First-principles data

Cl at the Σ11 (113)[11̄0] STGB in fcc Cu, 1.18 solute atoms/nm²
functional: DFT (PBEsol)
remark: the same calculation in r2SCAN missed its lab check
ΔE_seg of the lowest-energy segregation site vs. the most stable bulk Cu site (negative = favourable): -0.46 eV